Calculated properties

[DFT (r2SCAN)] hexagonal BaPtZn (P6₃/mmc, #194), point defect Va_Ba (q = 0) (site 2 of 2), 36-site supercell: density of states within about 0.4 eV of the Fermi level = 0.330 states/eV per atom
[DFT (r2SCAN)] TiV2Sn (P42/mmc), neutral Sn-on-Ti antisite, 32-atom cell: density of states within about 0.4 eV of the Fermi level = 1.120 states/eV per atom
[DFT-LDA] orthorhombic Pd₂AgAuZn (Cmcm, #63): calculated band gap = 0.00 eV
[DFT (r2SCAN)] orthorhombic Hg₃Zn₃S₄Se₂ (Pmm2, #25), point defect Hᵢ (q = 0), vs. pure elements, 24 atoms/cell: formation energy = 1.47 eV